Calculated properties

r²SCAN+rVV10 predicts that a gain peak (mostly the symmetric C-H stretch of CH2 bonded to C and Mo) in the infrared difference spectrum (after less before, reacting groups only, field normal to the surface, 20 cm-1 line width) of the step O-MoCl4* + BEt3 → O-MoEtCl3* + BEt2Cl (earlier: MoCl5 binds at O-H and loses Cl as HCl) on Q³ α-cristobalite SiO<sub>2</sub>(101) surface (4.9 SiOH nm⁻²) (1.6 nm² cell) (remark: such values missed their lab check in r2SCAN+rVV10; the product may have lower forms) has a harmonic wavenumber of 3083 cm-1.